First-principles data

Ba₂SmInSe₅ (barium samarium indium selenide) [Cmc2₁, orthorhombic]
functional: HSE
remark: 4f levels left out
calculated minimum vertical gap between the valence and conduction bands: 1.97 eV
calculated band gap with SOC: 1.87 eV

ordered Bi₂Te₂.₅S₀.₅ [R3̄m, rhombohedral]
functional: r²SCAN
calculated minimum vertical gap between the valence and conduction bands: 0.68 eV